Calculated properties

melt-quenched amorphous Si0.42N0.32H0.26 (density 2.024 g/cm³); r2SCAN+rVV10 (remark: a learned potential made the glass); mean Born effective charge (BEC) on hydrogen atoms: -0.33 e; mean Born effective charge (BEC) on nitrogen atoms: -2.54 e; mean Born effective charge (BEC) on silicon atoms: 2.16 e
melt-quenched amorphous Ge14Sb33Se53; r2SCAN+rVV10 (remark: a learned potential made the glass); mean Born effective charge (BEC) on germanium atoms: 2.36 e; mean Born effective charge (BEC) on antimony atoms: 2.16 e; mean Born effective charge (BEC) on selenium atoms: -1.98 e
melt-quenched amorphous Nb0.5Zr0.5O2.25; r2SCAN+rVV10 (remark: a learned potential made the glass); mean Born effective charge (BEC) on niobium atoms: 5.91 e; mean Born effective charge (BEC) on oxygen atoms: -2.52 e; mean Born effective charge (BEC) on zirconium atoms: 5.42 e
amorphous Ge32Si29Te39; r2SCAN+rVV10 (remark: a learned potential made the glass); mean Born effective charge (BEC) on germanium atoms: 1.13 e; mean Born effective charge (BEC) on silicon atoms: 0.75 e; mean Born effective charge (BEC) on tellurium atoms: -1.50 e
melt-quenched amorphous Al0.79Si0.16Ti0.05O1.605; r2SCAN+rVV10 (remark: a learned potential made the glass); mean Born effective charge (BEC) on aluminum atoms: 2.82 e; mean Born effective charge (BEC) on oxygen atoms: -1.83 e; mean Born effective charge (BEC) on silicon atoms: 3.22 e; mean Born effective charge (BEC) on titanium atoms: 4.00 e
melt-quenched amorphous Al0.62Hf0.24Sc0.14O1.62; r2SCAN+rVV10 (remark: a learned potential made the glass); mean Born effective charge (BEC) on aluminum atoms: 2.86 e; mean Born effective charge (BEC) on hafnium atoms: 4.64 e; mean Born effective charge (BEC) on oxygen atoms: -2.11 e; mean Born effective charge (BEC) on scandium atoms: 3.65 e
melt-quenched amorphous Sb45Se55; r2SCAN+rVV10 (remark: a learned potential made the glass); mean Born effective charge (BEC) on antimony atoms: 2.73 e; mean Born effective charge (BEC) on selenium atoms: -2.24 e
melt-quenched amorphous Hf0.54Si0.24Ti0.11Zr0.11O2; r2SCAN+rVV10 (remark: a learned potential made the glass); mean Born effective charge (BEC) on hafnium atoms: 4.89 e; mean Born effective charge (BEC) on oxygen atoms: -2.28 e; mean Born effective charge (BEC) on silicon atoms: 3.71 e; mean Born effective charge (BEC) on titanium atoms: 4.56 e; mean Born effective charge (BEC) on zirconium atoms: 4.99 e
melt-quenched amorphous Si0.95Zr0.05O2; r2SCAN+rVV10 (remark: a learned potential made the glass); mean Born effective charge (BEC) on oxygen atoms: -1.64 e; mean Born effective charge (BEC) on silicon atoms: 3.24 e; mean Born effective charge (BEC) on zirconium atoms: 4.16 e
amorphous Sn71Ga21In8 oxide; r2SCAN+rVV10 (remark: a learned potential made the glass); mean Born effective charge (BEC) on gallium atoms: 3.11 e; mean Born effective charge (BEC) on indium atoms: 3.38 e; mean Born effective charge (BEC) on oxygen atoms: -2.07 e; mean Born effective charge (BEC) on tin atoms: 4.12 e
melt-quenched amorphous Sn0.29In0.28Al0.25Zn0.18O1.555; r2SCAN+rVV10 (remark: a learned potential made the glass); mean Born effective charge (BEC) on aluminum atoms: 2.81 e; mean Born effective charge (BEC) on indium atoms: 3.28 e; mean Born effective charge (BEC) on oxygen atoms: -2.04 e; mean Born effective charge (BEC) on tin atoms: 3.99 e; mean Born effective charge (BEC) on zinc atoms: 2.14 e
melt-quenched amorphous Ti0.82Al0.18O1.91; r2SCAN+rVV10 (remark: a learned potential made the glass); mean Born effective charge (BEC) on aluminum atoms: 3.35 e; mean Born effective charge (BEC) on oxygen atoms: -2.53 e; mean Born effective charge (BEC) on titanium atoms: 5.14 e
melt-quenched amorphous Al0.5Si0.39Mg0.11O1.64; r2SCAN+rVV10 (remark: a learned potential made the glass); mean Born effective charge (BEC) on aluminum atoms: 2.74 e; mean Born effective charge (BEC) on magnesium atoms: 2.07 e; mean Born effective charge (BEC) on oxygen atoms: -1.72 e; mean Born effective charge (BEC) on silicon atoms: 3.16 e
melt-quenched amorphous Hf0.58Si0.27Al0.15O1.925; r2SCAN+rVV10 (remark: a learned potential made the glass); mean Born effective charge (BEC) on aluminum atoms: 2.92 e; mean Born effective charge (BEC) on hafnium atoms: 4.75 e; mean Born effective charge (BEC) on oxygen atoms: -2.14 e; mean Born effective charge (BEC) on silicon atoms: 3.47 e
melt-quenched amorphous In0.84Zn0.16O1.42; r2SCAN+rVV10 (remark: a learned potential made the glass); mean Born effective charge (BEC) on indium atoms: 3.22 e; mean Born effective charge (BEC) on oxygen atoms: -2.15 e; mean Born effective charge (BEC) on zinc atoms: 2.12 e
melt-quenched amorphous Zr0.67Hf0.25Ta0.08O2.04; r2SCAN+rVV10 (remark: a learned potential made the glass); mean Born effective charge (BEC) on hafnium atoms: 5.08 e; mean Born effective charge (BEC) on oxygen atoms: -2.57 e; mean Born effective charge (BEC) on tantalum atoms: 6.08 e; mean Born effective charge (BEC) on zirconium atoms: 5.21 e
melt-quenched amorphous Si0.81La0.14Al0.05OxNy (N/(N+O) = 0.19); r2SCAN+rVV10 (remark: a learned potential made the glass); mean Born effective charge (BEC) on aluminum atoms: 2.75 e; mean Born effective charge (BEC) on lanthanum atoms: 3.90 e; mean Born effective charge (BEC) on nitrogen atoms: -2.16 e; mean Born effective charge (BEC) on oxygen atoms: -1.85 e; mean Born effective charge (BEC) on silicon atoms: 3.24 e
melt-quenched amorphous In0.47Ga0.3Sn0.23O1.615; r2SCAN+rVV10 (remark: a learned potential made the glass); mean Born effective charge (BEC) on gallium atoms: 2.99 e; mean Born effective charge (BEC) on indium atoms: 3.31 e; mean Born effective charge (BEC) on oxygen atoms: -2.09 e; mean Born effective charge (BEC) on tin atoms: 4.02 e
melt-quenched amorphous Hf0.62Sc0.38O1.81; r2SCAN+rVV10 (remark: a learned potential made the glass); mean Born effective charge (BEC) on hafnium atoms: 4.94 e; mean Born effective charge (BEC) on oxygen atoms: -2.50 e; mean Born effective charge (BEC) on scandium atoms: 3.81 e
amorphous Al54Hf46 oxynitride with 44% N; r2SCAN+rVV10 (remark: a learned potential made the glass); mean Born effective charge (BEC) on aluminum atoms: 2.85 e; mean Born effective charge (BEC) on hafnium atoms: 4.55 e; mean Born effective charge (BEC) on nitrogen atoms: -2.85 e; mean Born effective charge (BEC) on oxygen atoms: -2.35 e
melt-quenched amorphous Hf0.84Mg0.16OxNy (N/(N+O) = 0.49); r2SCAN+rVV10 (remark: a learned potential made the glass); mean Born effective charge (BEC) on hafnium atoms: 4.79 e; mean Born effective charge (BEC) on magnesium atoms: 2.16 e; mean Born effective charge (BEC) on nitrogen atoms: -3.27 e; mean Born effective charge (BEC) on oxygen atoms: -2.66 e
amorphous Ge42Ti27Nb19Hf12 oxide; r2SCAN+rVV10 (remark: a learned potential made the glass); mean Born effective charge (BEC) on germanium atoms: 3.82 e; mean Born effective charge (BEC) on hafnium atoms: 5.06 e; mean Born effective charge (BEC) on niobium atoms: 5.53 e; mean Born effective charge (BEC) on oxygen atoms: -2.16 e; mean Born effective charge (BEC) on titanium atoms: 4.79 e
melt-quenched amorphous Ge0.73Ga0.18Ta0.09O1.955; r2SCAN+rVV10 (remark: a learned potential made the glass); mean Born effective charge (BEC) on gallium atoms: 2.85 e; mean Born effective charge (BEC) on germanium atoms: 3.37 e; mean Born effective charge (BEC) on oxygen atoms: -1.76 e; mean Born effective charge (BEC) on tantalum atoms: 5.17 e
melt-quenched amorphous Ti0.67Bi0.33O1.835; r2SCAN+rVV10 (remark: a learned potential made the glass); mean Born effective charge (BEC) on bismuth atoms: 4.54 e; mean Born effective charge (BEC) on oxygen atoms: -2.72 e; mean Born effective charge (BEC) on titanium atoms: 5.16 e